crystal	symmetry	theory	calculated excess of the least direct gap over the band gap by G0W0, before the exciton [eV]
SrSeO₃	#11	G0W0@r²SCAN	0.00
(Te2S2)(SO3F)2	P-1	G0W0@r²SCAN	0.00
C₁₂H₁₁BNF₃	#1	G0W0@r²SCAN	0.00
GaAlP₂	#26	G0W0@r²SCAN	0.20
ilmenite-type TiSnO₃	-	G0W0@r²SCAN	0.45
Lu₂O₃	#167	G0W0@r²SCAN	0.00
ilmenite-type ZnSnO₃	#148	G0W0@r²SCAN	0.11
Si₃O₆At	#12	G0W0@r²SCAN	0.00
HfO₂	#12	G0W0@r²SCAN	0.00
YSiBrF₄	#11	G0W0@r²SCAN	0.00
Ag₂ZnPtO₄	#162	G0W0@r²SCAN	0.51
MgWO4	C2/m	G0W0@r²SCAN	0.57
Rb₄Au₃Br	#63	G0W0@r²SCAN	0.00